First-principles data

At the harmonic transition-state theory on RPBE//rev-vdW-DF2 level, the elementary step AlH(CH3)2I* + TiI3* → Ti(CH3)I3* + AlH(CH3)I* on the Al-terminated (110) surface of γ-TiAl (remark: may include the slab's own magnetism; only an estimate, as no saddle converged) shows a log10 kb (s⁻¹ per site, unit coverages) at 300 °C of 7.0. At the LDA level, P21/c HfO2 with 6.25% of the cations replaced by Ca and 6.25% by Mo (zero stress, one Hf28Ca2Mo2O64 special quasirandom structure (SQS)) (remark: not checked against measurements) shows a smallest pseudocubic lattice constant of 5.053 angstrom, a median of the three pseudocubic lattice parameters of 5.149 angstrom and a longest edge of the pseudocubic cell of 5.207 angstrom. At the r²SCAN molecular dynamics level, the N primary knock-on atom (PKA) in AlN in P6_3mc (wurtzite lattice, 4 Al nearest neighbours, simulation cell of 192 atoms at 0 K, initial velocity at roughly 3° to [11-20] and 38° to the direction towards a bonded neighbour, along a line passing 0.2 Å from the N atom 3.1 Å in front, a single 20.6 eV recoil event) shows a distance between the recoiling atom and its original site 2.7 fs into the recoil of 0.45 angstrom, a distance between the recoiling atom and its original site 3.41 fs into the recoil of 0.56 angstrom, a distance between the recoiling atom and its original site 5.75 fs into the recoil of 0.88 angstrom, a distance between the recoiling atom and its original site 8.47 fs into the recoil of 1.19 angstrom, a distance between the recoiling atom and its original site 12.34 fs into the recoil of 1.58 angstrom and a distance between the recoiling atom and its original site 18.09 fs into the recoil of 2.10 angstrom. According to PBEsol, the polar o-phase of Hf0.5Zr0.5O2 (Pca2₁) ((001) layer, +3% biaxial strain, one quasi-random Hf16Zr16O64 structure, lowest polarization-inversion path found with no constraint on the path, 32 formula units) (remark: not checked against measurements; the path passes a structure below both polar states; its saddle is one of uniform reversal) has a ferroelectric switching barrier of 5.8 meV per formula unit. According to harmonic transition-state theory on optB88-vdW//rev-vdW-DF2, the surface reaction SiH3F* → SiH3* + F* on the Ni-terminated δ-Ni2Si(100) surface (axes b < a < c) (remark: the same calculation in rev-vdW-DF2 missed its lab check on barriers; it probably has a faster way to split; only an estimate, as no saddle converged) has a log10 k_fwd (s⁻¹) at 200 °C of 3.0, a log10 k_fwd (s⁻¹) at 300 °C of 4.6, a log10 k_fwd (s⁻¹) at 400 °C of 5.8, a log10 kb (s⁻¹ per site, unit coverages) at 300 °C of 7.1 and a log10 γ at 300 °C, γ = reaction probability per gas-surface collision of 0.0. At the ωB97M-V//ωB97X-D3(BJ) level, gaseous SnMe2(NH2) (name: amidodimethyltin) shows a Sn-centred 5p character of the orbital holding the additional electron in the structurally relaxed anion of 50 %, a Sn-centred 5s character of the orbital holding the additional electron in the structurally relaxed anion of 23 %, a C-centred 2p character of the orbital holding the additional electron in the structurally relaxed anion of 12 %, a H-centred 1s character of the orbital holding the additional electron in the structurally relaxed anion of 6 % and an RMS orbital radius of the additional electron in the relaxed negative ion of 2.1 angstrom. At the RPBE//rev-vdW-DF2 level, cyclo-C(CHC)CHCHCHCH_ads at the Co(0001) surface (remark: the same calculation in rev-vdW-DF2 missed its lab check) shows a formation energy with CH4(g) and H2(g) as reference states of 9.70 eV. At the r²SCAN ΔSCF on r²SCAN+rVV10 geometries level, a surface Ti atom (bonded to 8 Si, and to S of the adsorbate; level with the adsorbate-free surface's top heavy atom) beside intact adsorbed thiophene on bare C54-TiSi2(001) (coverage 0.64 per nm²) (remark: its lab check passed, but had no case like this; the thin slab distorts; the surface is metastable, as it has a lower form) shows a Ti 2p3/2 binding energy shift relative to the substrate peak of 0.52 eV, a Ti 2p3/2 XPS shift due to initial-state effects, measured from the substrate's own peak of 0.85 eV and a relaxation contribution to the Ti 2p3/2 chemical shift with respect to the substrate peak of -0.33 eV. At the DD-PBE0 level, molecular O2 at an interstitial site in a-In-Zn-O (In:Zn atomic ratio 1:1) (next to a void, where at charge 0 it settles as triplet-state O2, both O atoms lacking metal bonds, Fermi level at the bottom of the conduction band, O2 gas as the reference state) (remark: a learned potential made the glass; not checked against measurements, and a related check on crystals missed; without dispersion; one site in one model) shows a formation energy in charge state 0 of 0.96 eV, a formation energy in charge state -1 of 0.19 eV and a formation energy in charge state -2 of -0.09 eV. According to HSE06 on r²SCAN geometries, an O atom (bonded to 1 Ga and 3 Zn; 2.67 Å from the defect) at an O vacancy (charge +2; the missing O was bonded to 1 In and 3 Zn; nearest metals Zn at 2.4 Å, Zn at 2.4 Å, Zn at 2.4 Å, In at 2.6 Å and Zn at 3.1 Å) in amorphous 1:1:4 indium-gallium-zinc oxide (remark: such values missed their lab check; a learned potential made the glass; includes a lasting rearrangement of the glass) has a ¹⁷O NMR quadrupolar coupling parameter C_Q of 1.66 MHz. At the RPBE//rev-vdW-DF2 level, the reaction 1/2 [Al(CH3)2Cl]2(g) + 1/3 [CuCl]3(g) → Cu(s) + Al(CH3)Cl2(g) + CH3(g) (remark: this method missed its lab check, putting depositions too far uphill) shows a ΔE_rxn (electronic) of 1.16 eV, a free energy change of the reaction at 200 °C, 1 bar of each gas of 0.21 eV, a free energy change of the reaction at 300 °C, 1 bar of each gas of 0.04 eV and a free energy change of the reaction at 400 °C, 1 bar of each gas of -0.13 eV. According to r2SCAN, a Zn atom (neighbours O at 1.88, 1.91, 1.98 and 2.22 Å; nearest metal Zn at 2.93 Å; 3.91 Å from the defect) at interstitial H (charge +1; as a hydroxyl; nearest metals Zn at 2.5 Å, Ga at 2.5 Å, In at 2.6 Å, Zn at 2.6 Å and In at 2.9 Å) in amorphous InGaZnO4 (remark: not checked against measurements; a learned potential made the glass; includes a lasting rearrangement of the glass; without the cell's charged background, about 0.2 eV higher per unit of positive charge; with the core hole its sign may differ) has an initial-state Zn 1s core-level shift (CLS) from the mean Zn binding energy in the defect-free film of -0.03 eV and an initial-state zinc 1s core-electron binding energy minus that of the same atom without the defect of 0.45 eV. At the transition-state theory on r²SCAN+rVV10 level, the reaction Ru(tmm)(CO)3 → Ru(tmm)(CO)2* + CO (Ru(tmm)(CO)3 = tricarbonyl(trimethylenemethane)ruthenium) at a full inhibitor layer of 3-hexyne (bound by hexyne + H* → C6H11*; 2.5 per nm²) on amorphous HfO2 with 6.7 OH per nm² (1.19 nm² cell, gas at 10 Pa) (remark: not checked against measurements; a higher saddle may lie on the way; from a constrained structure, not a true saddle; one patch of a glass that a learned potential made; with estimated vibrations) shows a log10(ν / s⁻¹) of the reaction out of the adsorbed state at 250 °C of 13.2 and a log10 of the rate constant from the adsorbed state in s⁻¹ at 250 °C of -21.1. At the transition-state theory on rev-vdW-DF2//r²SCAN+rVV10 (no better than guessing on published processes) level, the initial uptake of bis(ethylcyclopentadienyl)ruthenium after the inhibitor aniline (100 Pa; a layer with a one-molecule gap in each cell wherever it stays) on bare TiN(100) compared with a-Si3N4 terminated by 4.3 NH2 and 4.3 NH groups per nm² (precursor partial pressure 10 Pa) (remark: this method missed its lab check on sticking probabilities; first steps on ideal surfaces, not a film's selectivity; one patch of a glass that a learned potential made; the slab has a lower form; this approach missed its lab check on selectivity; uptake on Si3N4 is rough; uptake on TiN(100) may be too low) shows a log₁₀ of the uptake selectivity ratio, TiN(100) over Si3N4, at 150 °C of -33.3, a log₁₀ of the uptake selectivity ratio, TiN(100) over Si3N4, at 250 °C of -26.9 and a log₁₀ of the uptake selectivity ratio, TiN(100) over Si3N4, at 350 °C of -22.4. According to scalar-relativistic ωB97M-V, an isolated pair of neutral Ga and Pt atoms (lowest electronic state found, relative to the separate atoms) (remark: not checked against measurements; lacks spin-orbit coupling, which matters here) has an interaction energy at a separation of 1.6 Å of 7.742 eV, an interaction energy at a separation of 1.8 Å of 0.193 eV and an interaction energy at a separation of 2 Å of -2.551 eV. According to rev-vdW-DF2//r²SCAN+rVV10, the reaction [C4H10O3Si]H* + Ru(EtCp)2 → [C4H10O3Si]Ru(EtCp)* + EtCpH (Ru(EtCp)2 = bis(ethylcyclopentadienyl)ruthenium) at a full inhibitor layer of butyltrihydroxysilane (bound by Si(nBu)(OH)3 → SiC4H11O3* + ½ H2; 5.6 per nm²) on bare TiN(100) (1.78 nm² cell) (remark: not checked against measurements; from a constrained structure, not a true saddle; its electronic state is in doubt) has an activation energy Ea referenced to the adsorbed state of 8.96 eV. At the PBE0-D3(BJ)//ωB97X-D3(BJ) level, the gas-phase dissociative ionization e⁻ + InEt2(hmds) → InEt2 + hmds⁺ (rearranged) + 2 e⁻ (hmds: bis(trimethylsilyl)amido) (remark: not checked against measurements) shows a thermodynamic threshold (T = 0 K) of 9.12 eV. At the HSE06 level, a Si dangling bond (backed by three O) with added H near the interface of nitrided SiO2 on Si(110) (6.1 Å deep in a-SiO2, measured from interface 1) (remark: one site in one model) shows a net magnetic moment (spin only) in charge state 0 of 0.00 μB. According to HISS, the W(Hf) defect in ordered Hf0.5Zr0.5O2 in Pc (total spin moment of 2 μB in the 0 charge state and 3 μB in the -1 charge state) (remark: from an extrapolated curve; such barriers missed their lab check, and real ones can be far lower) has a classical electron capture barrier at charge 0 from the configuration coordinate diagram of 0.02 eV and an Eb (Marcus), electron capture, q = 0 of 0.02 eV. At the r2SCAN level, a free-standing 0.62 nm diameter [100] nanowire of IrSi in Pnma (12 atoms per repeat, as Ir6Si6) (remark: magnetic here, unlike the bulk, perhaps spuriously; functionals differ widely on its moments) shows a maximum atomic magnetic moment of 0.51 μB, a lowest signed atom-resolved magnetic moment (positive along the largest moment) of -0.01 μB and a summed site magnetic moments Σm_i per 12-atom cell of 1.03 μB. At the one-shot HSE06 on r²SCAN+rVV10 orbitals and geometries level, a substrate-free brookite-type TiO2 film ((010) orientation, 3 cation layers) (9.2 x 5.4 x 5.1 Å reference cell for hkl, uncovered surfaces) (remark: not checked against measurements; one-shot gaps come out too wide in this compound; the k-mesh can miss a band edge) shows an EA (bulk band edge, mean of both faces) of 3.78 eV. According to transition-state theory on PBE0-D3(BJ), the gas-phase reaction SbH2(OEt) → SbH2(OH) + C2H4 (remark: not checked against measurements) has a log10 of the first-order rate coefficient at the high-pressure limit, in s⁻¹, at 200 °C of -13.8, a log10 of the first-order rate coefficient at the high-pressure limit, in s⁻¹, at 300 °C of -8.9 and a log10 of the first-order rate coefficient at the high-pressure limit, in s⁻¹, at 400 °C of -5.5. At the HISS level, a vacancy of Si in HfSiO4 in I41/amd (net spin 1 μB at charge -1 and 2 μB at charge -2, in a metastable form at charge -1) (remark: may be a broken-symmetry spin state; one charge is never the lowest (negative U); the spin is unsure; such values missed their lab check) shows a structural relaxation energy of the q = -1 state from the atomic positions of the q = -2 state of 1.67 eV, a Huang–Rhys factor on the q = -1 potential energy surface, starting from the q = -2 structure of 54, an effective harmonic phonon energy of the q = -1 potential energy curve in the -1/-2 configuration coordinate diagram of 27 meV, a structural relaxation energy of the q = -2 state from the atomic positions of the q = -1 state of 1.65 eV, a Huang–Rhys factor on the q = -2 potential energy surface, starting from the q = -1 structure of 51 and an effective harmonic phonon energy of the q = -2 potential energy curve in the -1/-2 configuration coordinate diagram of 28 meV. At the PW6B95-D3(BJ)//ωB97X-D3(BJ) level, the gas-phase oxidative addition Ru(chd)(CO)2 + CH4 → RuH(CH3)(chd)(CO)2 (chd: 1,3-cyclohexadiene) (remark: the same calculation in ωB97M-V missed its lab check on activation energies) shows a Δ‡H at 298 K (singlet PES, referenced to separated reactants) of 74.8 kJ/mol.